Calculated properties

the reaction CH2CCHCCH* → CHCCHCCH* + H* on Mo(321) | rev-vdW-DF2 | breaking C-H bond distance at the TS 1.50 Å | magnitude of the imaginary vibrational wavenumber at the saddle point, slab kept rigid 1032 cm⁻¹ | transition-state net Bader charge of the adsorbate -2.21 e | zero-point vibrational energy correction to the forward reaction barrier -0.14 eV
α-quartz SiO2(0001) with 9.7 F per nm², etch step (*O)2SiF2 + CHF3(g) → (*O)SiF3 + *OCHF2 (CHF3 breaking the Si-O back bond), 1.44 nm² cell | HSE06-D3(BJ)//r2SCAN+rVV10 with a CCSD(T) cluster correction (remark: r2SCAN+rVV10 missed its lab check on barriers) | activation energy from the adsorbed state 3.30 eV | relative TS energy (separated reactants = 0) 3.15 eV | reverse barrier 1.82 eV | overall activation energy (maximum energy increase from any state to any subsequent state) 3.30 eV
polar dissociation of an isolated CH3CCl3 molecule by electron impact to isomerized CCl3CH2⁺ and H⁻, parent molecule: 1,1,1-trichloroethane | PBE0-D3(BJ)//ωB97X-D3(BJ) (remark: not checked against measurements) | thermochemical threshold at 0 K 11.22 eV
reaction AlHF2(g) → AlF2(g) + H(g) | B2GP-PLYP-D3(BJ)//ωB97X-D3(BJ) (remark: not checked against measurements) | bond dissociation energy at 0 K 3.56 eV
gaseous AlMeBr2⁺, doublet, cation of: dibromo(methyl)aluminium | ωB97X-D3(BJ) | internuclear separation R(Al–C) 1.902 Å | centre-to-ligand Al–Br distance 2.291 Å | θ(Br–Al–Br) 79 degrees | θ_min(Br–Al–C) 140 degrees | largest angle subtended at Al by Br and C 141 degrees
amorphous multicomponent oxide with In, Ga and Zn cations in a mole ratio of 2:3:1, Zn atom (bonded to 5 O; to 4 O without the defect; 1.64 Å from the defect) at an O vacancy (charge +2; the missing O was bonded to 2 Ga and 1 Zn; nearest metals Zn at 1.6 Å, Ga at 2.4 Å, Ga at 2.7 Å, Zn at 3.5 Å and Ga at 3.5 Å) | HSE06 on r2SCAN geometries (remark: such values missed their lab check; a learned potential made the glass; the sign means little, as η is near 1) | ⁶⁷Zn C_Q -22.5 MHz
gas-phase conversion of Co(CH2CHCH2)(CO)3 to Co(SiH3)(CO)3 via silylation by SiH4 with release of CH3CHCH2 | r2SCAN-D4//ωB97X-D3(BJ) (remark: not checked against measurements; part of the path wasn't followed, so the barrier may be higher) | enthalpy of activation at 298 K (singlet pathway, from separated reactants) 89.2 kJ/mol
antipolar orthorhombic (Pbca) ZrO2 with Gd on 6.25% of the cation sites, Ge on 3.12% of the cation sites and compensating vacancies on 1.56% of the O sites, stress-free, one quasi-random Zr29Gd2GeO63 cell | PBEsol (remark: not checked against measurements) | min(a_pc, b_pc, c_pc) 5.050 Å | second-longest pseudocubic lattice parameter 5.076 Å | longest pseudocubic lattice constant 5.256 Å
tetragonal (P42/nmc) ZrO2 with Ca on 3.12% of the cation sites and Ta on 6.25% of the cation sites, stress-free, one quasi-random Zr29Ta2CaO64 cell | r2SCAN+rVV10 (remark: this method missed its lab check) | energy relative to the polar orthorhombic Pca2_1 phase 23.9 meV per formula unit
Y3AlC (Pm-3m), r2SCAN structure | LAK (remark: its Fermi surface is small, so slight doping could change this greatly) | ballistic-limit conductance per cross-sectional area, current crossing the (001) plane 0.0395 ×10¹⁵ S/m² | ballistic-limit conductance per cross-sectional area, current crossing the (110) plane 0.0360 ×10¹⁵ S/m² | ballistic-limit conductance per cross-sectional area, current crossing the (111) plane 0.0365 ×10¹⁵ S/m²
GaN(0001) with NH2 and NH3 coadsorbed in a 3:1 ratio and occupying all top-layer Ga sites, band of the torsion of NH2 bonded to Ga (the 4th highest in wavenumber of 4 such; 2 modes per cell), simulation cell of 1.0 nm² | rev-vdW-DF2 (remark: the slab has an unscreened polarization field; less sure, as it couples to atoms that were held) | intensity-weighted mean harmonic frequency 360 cm⁻¹
alpha-Al2O3 (No. 167), Pd_Al, spin state with total moment 1 μB for defect charge 0 and 2 μB for defect charge -1 | DD-r2SCAN (remark: such values missed their lab check) | reorganization energy in charge state 0, from the optimized geometry of charge state -1 1.47 eV | electron–phonon coupling strength (Huang–Rhys factor) in charge state 0, from the geometry of charge state -1 22 | effective harmonic phonon energy of the q = 0 potential energy curve in the 0/-1 configuration coordinate diagram 60 meV | reorganization energy in charge state -1, from the optimized geometry of charge state 0 1.61 eV | electron–phonon coupling strength (Huang–Rhys factor) in charge state -1, from the geometry of charge state 0 25 | effective harmonic phonon energy of the q = -1 potential energy curve in the 0/-1 configuration coordinate diagram 57 meV
baddeleyite-type (P21/c) Hf0.5Zr0.5O2 with Ge substituting 3.12% of the cations and uncompensated vacancies on 3.12% of the O sites, 0 GPa, Zr16Hf15GeO62 quasirandom supercell, single configuration | LDA (remark: not checked against measurements) | mean static dielectric constant at fixed strain 18.7 | average ion-clamped dielectric constant ε_∞ 5.33 | smallest principal component of the clamped static dielectric tensor 15.3 | intermediate principal value of the clamped static dielectric tensor 19.2 | highest principal static k value at fixed strain 21.6
Si-terminated ZrSi2(021) with one Si atom in the surface plane replaced by P, axes c < a < b | rev-vdW-DF2 (remark: this method missed its lab check on pure metals) | reaction energy of P-for-Si substitution by PH3 gas, with 3/2 H2(g) and solid Si as by-products -1.51 eV | energy change on moving the impurity to this site from an equivalent site 5.6 Å below the surface -0.81 eV
free-standing (001) slab of polar orthorhombic (Pca21) HfO2 with 6 cation layers, polar c axis, 1×2 cell, 2 OH⁻ on the P+ face and 2 H⁺ on the P− face, 2 La_Hf + 1 V_O per 52 Å² cell, La in the outermost cation layer of the P− face | PBEsol on r2SCAN+rVV10 geometries (remark: the same calculation in r2SCAN+rVV10 missed its lab check; includes a lasting rearrangement of the host; the doped film is only metastable with the dopants in the middle) | energy change on moving La from the middle of the film to the given site (negative if favorable) -0.852 eV per La
amorphous In-Ga-Zn oxide (In:Ga:Zn = 2:1:1), O atom (neighbours Zn at 2.05 Å (which has 4 O), In at 2.08 Å (5 O), In at 2.20 Å (5 O), In at 2.36 Å (6 O); 2.45 Å from the defect) at interstitial H (charge 0; as H on metal; nearest metals Zn at 1.7 Å, In at 2.1 Å, Zn at 2.6 Å, In at 2.8 Å and In at 3.0 Å) | r2SCAN (remark: a learned potential made the glass; the structure isn't a minimum in HSE06; this form is never the stable one in HSE06) | s-projected atomic spin population (PAW sphere) 0.004 electrons | p component of the local spin magnetization in the PAW sphere 0.136 electrons
dissociative electron capture by gaseous OsO2F to give OsOF + O⁻ | CCSD(T)//ωB97X-D3(BJ) (remark: not checked against measurements; some of this molecule's thresholds have a large triples correction) | thermochemical threshold at 0 K 4.69 eV
intermetallic Pt2Al (No. 62) | rev-vdW-DF2 | V/N 14.8 Å3/atom
amorphous In-Ga-Zn oxide (In:Ga:Zn = 1:3:2), O atom (bonded to 1 In, 1 Ga and 1 Zn; 2.21 Å from the defect) at interstitial H (charge -1; as a hydroxyl; nearest metals Zn at 2.4 Å, Zn at 2.5 Å, Ga at 2.5 Å, Zn at 2.8 Å and In at 3.1 Å) | LAK on r2SCAN geometries (remark: such values missed their lab check; a learned potential made the glass; metals trap two of the electrons, and in HSE06 such forms are almost never as stable as charge +1; includes a lasting rearrangement of the glass) | ¹⁷O quadrupolar coupling constant C_Q 3.92 MHz
the aqueous oxidation of the Si-Sb bond of SiH2(OH)-SbH2 (a cluster model of antimony-doped silicon) by H2O2, 3 further explicit waters, etchant at 1 mol/L, multistep oxidation | PBE0-D3(BJ)/SMD//B3LYP-D4 (remark: this method missed its lab check) | ΔG_RC relative to isolated reactants (T = 25 °C) 18.8 kJ/mol | ΔG of the first intermediate (adduct) vs. separated reactants at 25 °C 69.4 kJ/mol | ΔG of TS2 vs. separated reactants (Si–Sb cleavage, 25 °C) 79.5 kJ/mol | Gibbs free energy change at 25 °C from the separated reactants to the second intermediate, with the bond broken and a new group bonded to the central atom 63.1 kJ/mol | Gibbs energy of the third transition state relative to the separated reactants (Sb-O forms, O-O breaks and H transfer, 25 °C) 77.5 kJ/mol | relative free energy of the product complex (PC) at 25 °C, with the sum of the isolated reactants set to zero -390.6 kJ/mol
sublimation 1/2 In2(C2H7N2)2(Me)4(s) → InC4H13N2(g) (C2H7N2 has SMILES CN(C)[NH-]), 1-formula-unit primitive cell of a hypothetical P-1 molecular crystal, packed as in the analogous Ga compound | r2SCAN-D4//rev-vdW-DF2 (remark: the same calculation in rev-vdW-DF2 missed its lab check on differences between like compounds; the real compound may be bridged, and far less volatile) | magnitude of the static lattice energy (vibrations neglected) 152.3 kJ/mol | heat of sublimation at 298 K 144.5 kJ/mol
bare Rh(111), C atom (bonded to 3 H and N; one of 6 alike) of intact adsorbed SiH(NMe2)3, coverage 1.01 per nm² | r2SCAN ΔSCF on r2SCAN+rVV10 geometries (remark: its lab check passed, but had no case like this; partly dissociated, with a bond stretched by over 18%; at best metastable, as a reacted form is lower) | C 1s core-level binding energy relative to E_F (calibrated against one experimental peak) 284.92 eV
Ir(111)-(2×2)-O (θ = 1/4, fcc sites), O atom (bonded to C, and to Ir of the surface) of intact adsorbed CF3COOH, θ = 0.98 nm⁻² | RPBE ΔSCF on r2SCAN+rVV10 geometries (remark: not checked against measurements; at best metastable, as a reacted form is lower; a bond of the surface opens) | O 1s CLS vs. C-bonded O in gas-phase CF3COOH (WF of the adsorbate-free surface added) -3.43 eV
a-InGaZnO4 (low density, 5.53 g/cc), mean spectrum of 8 random O atoms, non-defective cell, melt-quench realization 3, spectrum broadened by 1 eV, photon energies calibrated using the experimental ZnO peak | r2SCAN with half a core hole (remark: not checked against measurements; a learned potential made the glass) | σ_peak (O K-edge absorption, 1st of 2 peaks) 0.94 Mb | cross section at the 2nd of 2 maxima in the O K-edge NEXAFS 0.94 Mb
bulk cobalt (P63/mmc), etch reaction Co(s) + 2 HCl(g) + NH3(g) → CoCl2(NH3)(g) + H2(g) | RPBE//r2SCAN+rVV10 (remark: only r2SCAN+rVV10 has a lab check's verdict) | overall reaction energy per removed atom 0.01 eV
the reaction cyclo[C(CHC)CH(O)CHCHCHCH]* → cyclo[C(CHC)CH(O)CCHCHCH]* + H* on Ru(10-15) | rev-vdW-DF2 (remark: not checked against measurements) | reaction energy for separately adsorbed reactants and products 0.48 eV
SiH2(C2H4)(g) dissociating to SiH2(g) and C2H4(g) | PBE0-D3(BJ)//ωB97X-D3(BJ) (remark: not checked against measurements) | bond dissociation energy at 0 K 2.16 eV
amorphous indium gallium oxide with an atomic In:Ga ratio of 3:1, O atom (bonded to 2 In and 1 Ga at 1.93 to 2.10 Å), melt-quench model no. 2, without defects | r2SCAN (remark: such values missed their lab check; a learned potential made the glass) | ¹⁷O quadrupolar coupling constant C_Q 2.78 MHz | quadrupole asymmetry parameter η 0.06
cubic diamond (C), chlorine diffusing interstitially, path: the lowest for long-range travel, charge -1 | HSE06 (remark: a change of spin could lower the barrier; the same calculation in r2SCAN missed its lab check) | migration volume (positive if pressure raises the barrier) 1.3 Å3 | lowest slope of migration energy vs. tensile biaxial strain in the (001) plane among hop orientations -245 meV/% | biaxial strain sensitivity of the activation energy for migration, (001) plane, tension positive, signed maximum over orientations 19 meV/% | (∂E_m/∂ε)_min over orientations, uniaxial stress along [110], tension positive -154 meV/% | highest change in migration barrier per unit tensile strain over all orientations, uniaxial stress along [110] 121 meV/%
the gas-phase dissociative electron attachment e⁻ + Zr(NH2)(NMe2)2 → Zr(NMe2)2⁻ + NH2 | PBE0-D3(BJ)//ωB97X-D3(BJ) (remark: not checked against measurements) | thermochemical threshold at 0 K 4.06 eV
zinc-blende SiGe, interstitial vanadium, ordered compound, not a random alloy, M_tot(q = +2) = 3 μB, M_tot(q = +1) = 4 μB | r2SCAN | ΔQ (+2/+1) 0.44 amu^½ Å | largest atomic displacement between the +2 and +1 charge states 0.01 Å
180° domain wall on the (21-30) plane in wurtzite BeO, stepped IDB* (a kink each 2½ cells), propagating through movement of those kinks, under -4% c-plane biaxial strain | r2SCAN+rVV10 (remark: this method missed its lab check) | expansion normal to the domain wall 2 pm